DFT results

As on N's site next to interstitial H in wurtzite GaN in P63mc (charge 0, spin 1/2, about Cs symmetry, nucleus: N with 1 H at 1.06 Å and 3 Ga at 1.90 Å, 2.87 Å from the atom with the most spin) was studied in HSE (remark: this charge is never the stable one), where its principal ¹⁴N hyperfine value (smallest in size) equals 52.2 MHz, its principal ¹⁴N hyperfine value (middle in size) equals 52.3 MHz, its principal ¹⁴N hyperfine value (largest in size) equals 79.5 MHz and its core-polarization part of the isotropic ¹⁴N hyperfine coupling equals -8.30 MHz.
Within HSE, Be on Al's site next to a vacancy of N in wurtzite AlN in P63mc (charge -1, spin 1/2, about Cs symmetry, nucleus: N with 4 Al at 1.88 to 1.91 Å, 1.91 Å from the atom with the most spin, mean of 2 alike) is found to have a principal ¹⁴N hyperfine value (smallest in size) of 13.9 MHz, a principal ¹⁴N hyperfine value (middle in size) of 14.1 MHz, a principal ¹⁴N hyperfine value (largest in size) of 17.6 MHz and a core-polarization part of the isotropic ¹⁴N hyperfine coupling of -0.82 MHz.